compound; space group; system; theory; remark; result
amorphous Ga2O3; -; "Ga atom (neighbours O at 1.85, 1.92, 1.96, 2.04, 2.09 and 2.10 Å; nearest metal Ga at 2.82 Å; 3.77 Å from the defect) at an O vacancy (charge +2; the missing O was bonded to 3 Ga; nearest metals Ga at 1.9 Å, Ga at 2.1 Å, Ga at 2.3 Å, Ga at 3.0 Å and Ga at 3.1 Å)"; r2SCAN ΔSCF; "not checked against measurements; a learned potential made the glass; includes a lasting rearrangement of the glass; without the cell's charged background, about 0.2 eV higher per unit of positive charge"; ΔBE(Ga 2p) relative to the Ga mean in the defect-free film -0.83 eV
a-In–Ga–Zn–O with cation ratio In:Ga:Zn = 2:1:3; -; "O atom (bonded to 1 In and 3 Zn; 3.64 Å from the defect) at interstitial H (charge -1; as H on metal; nearest metals Zn at 1.6 Å, Zn at 1.9 Å, Zn at 2.8 Å, Zn at 3.0 Å and In at 3.1 Å)"; r2SCAN meta-GGA; "not checked against measurements; a learned potential made the glass; the structure isn't a minimum in HSE06; usually not the lowest form at this charge; without the cell's charged background, about 0.2 eV higher per unit of positive charge; with the core hole its sign may differ"; "initial-state O 1s core-level binding energy shift relative to the O average in the defect-free film 0.14 eV; O 1s binding energy shift without final-state effects, relative to the same atom in the absence of the defect 0.11 eV"
gas-phase dissociative ionization e⁻ + ZrCl3(OMe) → ZrCl3 + OCH3⁺ (rearranged) + 2 e⁻; -; -; CCSD(T)//ωB97X-D3(BJ); not checked against measurements; thermochemical threshold at 0 K 12.26 eV
AlN(0001) with three NH2 and one NH3 per four outermost Al atoms, one on each; -; "surface Al atom (bonded to 3 N, and to F of the adsorbate; 2.0 Å below the adsorbate-free surface's top heavy atom) beside reacted F2 (split into HF (with H from the slab, with no bond to the surface) and F (on Al)), θ = 1.00 nm⁻²"; PBEsol ΔSCF on r2SCAN+rVV10 geometries; "its lab check passed, but had no case like this; the slab has an unscreened polarization field; the slab's own field lowers the top's lines by roughly 0.55 eV against the substrate's; other products may be lower"; Al 2p3/2 binding energy shift relative to the substrate peak 0.13 eV
Nb(110) whose terrace holds 3.3 F atoms per nm²; -; etch step *NbO + *F → NbOF(g) (the Nb is an adatom, and takes F from the terrace), periodic surface cell, 1.23 nm² in area; RPBE//r2SCAN+rVV10; not checked against measurements; reverse barrier from the adsorbed products 0.49 eV
gaseous W(O)Et4; -; -; PBE0-D3(BJ); -; "W-L bond length (L bound through O) 1.688 Å; shortest W-C distance, centre to ligand 2.116 Å; longest W–C coordination distance at the W center 2.199 Å; partial charge on the central W from IAO population analysis 1.54 e; net Bader charge on the W center 2.29 e"
gaseous WF5(NMe2); -; -; PBE0-D3(BJ); -; "shortest W-F distance, centre to ligand 1.852 Å; longest W–F coordination distance at the W center 1.872 Å; W-L bond length (L bound through N) 1.920 Å; partial charge on the central W from IAO population analysis 2.32 e; net Bader charge on the W center 3.38 e"
cubic AlPd; P2_13, #198; Al_i, in an interstitial hole (non-split), lowest formation energy among the sites found; r2SCAN + dilute-defect thermodynamics; not checked against measurements; "effective formation energy at 300 °C in the stoichiometric crystal 3.75 eV; E_f^eff (300 °C, 0.2 at.% excess Al) 2.96 eV; E_f^eff (300 °C, 0.2 at.% excess Pd) 4.53 eV"
gas-phase DEA pathway of CoCl(CO)3 with CoCl(CO)2⁻ as the ionic fragment and CO as the neutral fragment; -; -; r2SCAN-D4//ωB97X-D3(BJ); "not checked against measurements; a ground state's spin is unsure"; thermochemical threshold at 0 K -0.99 eV
bare W(110); -; "N atom (in C8H23HfN4; bonded to 2 C and Hf, and to W of the surface; one of 3 alike) of reacted Hf(NMe2)4 (split into C8H23HfN4 (on W) and H (on W)), coverage 0.88 per nm²"; r2SCAN ΔSCF on r2SCAN+rVV10 geometries; "its lab check passed, but had no case like this; other products may be lower"; binding energy Eb of the nitrogen 1s level with respect to the Fermi energy after calibration to one experimental line 398.82 eV
the aqueous equilibrium [Cu(H2O)6]²⁺ + NCS⁻ ⇌ [Cu(NCS)(H2O)5]⁺ + H2O; -; ligand, in any protonation state: thiocyanate; ωB97M-V/C-PCM//B3LYP-D4 with no outer waters; the same calculation in ωB97M-V/SMD missed its lab check; log K for binding at 25 °C 8.6
a Si dangling bond (backed by two Si and one O) near the interface of SiO2 on Si0.75Ge0.25(001) strained to Si; -; 0.7 Å into the Si0.75Ge0.25 from interface 2, total charge 0, reaction: Si-H + HF → Si-F + H2; r2SCAN+rVV10; "one path at one site in one model; an end point may not be fully relaxed; not checked against measurements"; "IS energy vs. isolated neutral passivated site + HF(g) -0.17 eV; transition-state energy relative to the isolated neutral passivated site and gas-phase HF 1.06 eV; ΔE of reaction, isolated reactants to isolated products -1.20 eV"
a-In–Ga–Zn–O with cation ratio In:Ga:Zn = 4:2:3; -; O atom (neighbours Ga at 1.89 Å (which has 5 O), Zn at 2.08 Å (5 O), In at 2.10 Å (6 O), In at 2.26 Å (6 O)), no defects, quench #4; HSE06 ΔSCF on r2SCAN geometries; "not checked against measurements; a learned potential made the glass"; ΔBE(O 1s) relative to the O mean in the defect-free film -0.44 eV
non-crystalline TiO2 with 4.1 surface OH groups per square nanometer; -; "H2O adsorbed on a full inhibitor layer of ethanol (bound by EtOH + OH* → C2H5O* + H2O; 4.1 per nm²), 1.46 nm² of surface per supercell"; r2SCAN+rVV10; one patch of a glass that a learned potential made; "closest O···Ti contact, O of the molecule to Ti of the surface 2.24 Å; closest H···O contact, H of the molecule to O of the surface 1.59 Å; maximum relative elongation of the molecule's O–H bonds on adsorption 5 %; net charge of the adsorbed molecule by Bader charge analysis 0.01 e"
(0001) surface of cobalt with one adatom; -; reaction Co* + 2 HCl(g) + 2 PMe3(g) → CoCl2(PMe3)2(g) + H2(g) at the added Co atom (originally bonded to 3 Co), periodic surface cell, 1.31 nm² in area; r2SCAN+rVV10; "not checked against measurements; another spin state is close in energy"; ΔE_rxn per atom removed (overall reaction) -2.97 eV
the gas-phase dissociation WOF2 → WOF + F; -; -; PBE0-D3(BJ)//ωB97X-D3(BJ); not checked against measurements; 0 K bond dissociation energy 5.88 eV
amorphous In-Ga oxide (In:Ga = 3:1); -; O atom (bonded to 4 In at 2.14 to 2.35 Å), defect-free, quenched sample 1; LAK on r2SCAN geometries; "such values missed their lab check; a learned potential made the glass"; electric quadrupole coupling constant C_Q of the O-17 nucleus -1.94 MHz
a 5-atom Mn cluster on Ru(0001); -; lowest form found, unreacted with the surface; r2SCAN+rVV10; "this method missed its lab check; the program warned about an electronic state"; "Eb/n relative to isolated adatoms (positive = attractive) 0.10 eV; dissociation energy for loss of one atom as an isolated adatom 0.24 eV; Eb = (E_slab + n E_atom − E_cluster/slab)/n 3.74 eV; energy to split into supported clusters of 3 and 2 atoms 0.28 eV"
amorphous In-Ga mixed oxide with a molar In-to-Ga ratio of 1:2; -; Ga atom (bonded to 4 O at 1.81 to 1.88 Å) (the higher in coupling of 2 such), no defects, quench #1; LAK on r2SCAN geometries; "such values missed their lab check; a learned potential made the glass"; NQCC C_Q for Ga-71 -11.4 MHz
non-crystalline Ta2O5 with 4.7 surface OH groups per square nanometer; -; "reaction MoCl5 → MoCl4* + Cl* at a full inhibitor layer of ethanol (bound by EtOH + OH* → C2H5O* + H2O; 4.7 per nm²), less one molecule per cell,, 1.27 nm² of surface per supercell"; r2SCAN+rVV10; "not checked against measurements; from a constrained structure, not a true saddle; one patch of a glass that a learned potential made; the slab has a lower form"; "ETS − E(separated reactants) -0.01 eV; activation barrier from the adsorbed state 1.17 eV"
α-quartz SiO2; P3221; C on O's site next to Zr on Si's site, charge +2, C1 symmetry, local vibrational mode: the only one, mainly a stretch of O-C; r2SCAN meta-GGA; its lab check passed, but had no case like this; "harmonic frequency ω 1543 cm^-1; harmonic LVM frequency (defect carbon as ¹³C instead of ¹²C) 1506 cm^-1; harmonic frequency ω with an O atom 1.27 Å away from the defect's C labeled as ¹⁸O instead of ¹⁶O 1511 cm^-1"
Si(111), with one F on each top Si atom; -; etch step F2(g) → F (on a further Si) + F (on its neighbour Si and a further Si), with the surface's Si-Si parted (the first reaction of F2 near the Si-Si back bond of (*Si)3SiF), 1.15 nm² cell; r2SCAN+rVV10; -; "ZPE correction to Ea (from the adsorbed state) -0.02 eV; ZPE(TS) − ZPE(separated reactants) 0.00 eV; zero-point correction to the adsorption energy before reaction 0.02 eV; zero-point energy correction to the reaction energy, from separated reactants to product 0.06 eV"
isolated W⁰–Bi⁰ atom pair; -; lowest-energy state found, classical scattering from the repulsive branch, as a function of c.m. collision energy; scalar-relativistic CCSD(T); "not checked against measurements; less sure, as one determinant describes the pair poorly"; "MTCS at 100 eV 6.12 Å²; MTCS at 300 eV 3.99 Å²"
cubic CoSi2; Fm-3m, #225; vacancy-mediated Co self-diffusion, self-diffusion, chemical potentials bounded by the elemental phases or spontaneous vacancy formation, competing compounds not considered; optB86b-vdW on r2SCAN geometries; "the same calculation in r2SCAN missed its lab check; diffusion in real samples may be far faster"; "activation energy for diffusion including vacancy formation in the cobalt-rich limit 4.51 eV; activation energy for diffusion including vacancy formation in the silicon-rich limit 3.17 eV"
Mo(110) with half a monolayer of O adsorbed at three-fold hollows in a (2×1) pattern; -; "surface Mo atom (bonded to O and 10 Mo, and to Cl of the adsorbate; 1.1 Å below the adsorbate-free surface's top heavy atom; one of 2 alike) beside adsorbed atomic Cl, θ = 0.89 nm⁻²"; RPBE ΔSCF on r2SCAN+rVV10 geometries; -; "binding energy Eb of the molybdenum 3d5/2 level with respect to the Fermi energy after calibration to one experimental line 228.04 eV; Mo 3d5/2 binding energy shift relative to the substrate peak 0.15 eV"
a-In–Ga–Zn–O with cation ratio In:Ga:Zn = 3:1:2; -; O atom (neighbours In at 2.08 Å (which has 5 O), In at 2.10 Å (5 O), In at 2.16 Å (5 O)), no defects, quench #1; LAK ΔSCF on r2SCAN geometries; "not checked against measurements; a learned potential made the glass"; ΔBE(O 1s) relative to the O mean in the defect-free film -0.26 eV
cubic HfN; Fm-3m, #225; B randomly substituted for N, c = 2.9/100 per lattice site, or 6% relative to N sites only; DFT (PBEsol); -; "typical B–B nearest-neighbor distance 4.80 Å; typical shortest B–N distance for each B atom 3.19 Å; typical shortest B–Hf distance for each B atom 2.25 Å; typical N–N nearest-neighbor distance 3.15 Å; typical shortest N–Hf distance for each N atom 2.24 Å; typical Hf–Hf nearest-neighbor distance 3.17 Å"
gaseous TiF3(NH3); -; name: amminetrifluorotitanium; ωB97M-V without VV10//ωB97X-D3(BJ); not checked against measurements; mean static electronic polarisability 6.18 Å3
hcp Cs; -; r2SCAN-optimized geometry; PBEsol + Boltzmann transport with a constant mean free path; the same calculation in r2SCAN missed its lab check; "low-field ordinary Hall constant at 295 K for a field applied along the a direction (positive if hole-like) -6.34 ×10⁻¹⁰ m³/C; weak-field ordinary Hall constant at 295 K for a c-axis field (positive if hole-like) -4.21 ×10⁻¹⁰ m³/C; orientationally averaged weak-field ordinary Hall coefficient at 295 K -5.63 ×10⁻¹⁰ m³/C"
gas-phase abstraction from WCl6 by atomic hydrogen to form WCl5 and HCl; -; -; ωB97X-D3(BJ); -; "W Hirshfeld charge (first product) 0.51 e; newly formed H–Cl bond distance in product 2 1.28 Å; second-product Mayer bond order for the newly created H–Cl bond 0.99"
one Ru atom adsorbed on 6% biaxially tensile-strained free-standing monolayer h-BN with a single B vacancy; -; -; r2SCAN+rVV10; "not checked against measurements; leaving the opening costs more"; penetration barrier through the sheet from the landing site 0.63 eV
CF3⁻ + HCHO dissociation channel of gas-phase OCH2CF3⁻; -; parent molecule: 2,2,2-trifluoroethoxyl radical; ωB97M-V//ωB97X-D3(BJ); not checked against measurements; dissociation energy at 0 K 1.52 eV